Calculated properties

individual molybdenum atom adsorbed on the (110) surface of copper under an equibiaxial compressive strain of 3% | DFT-PBEsol (remark: the same calculation in r2SCAN+rVV10 missed its lab check on metal adatoms; the adatom is metastable, as it's lower once it enters or rearranges the surface; the adatom is partly embedded, or the surface buckles under it) | adsorption energy from the free atom (negative if bound): -3.872 eV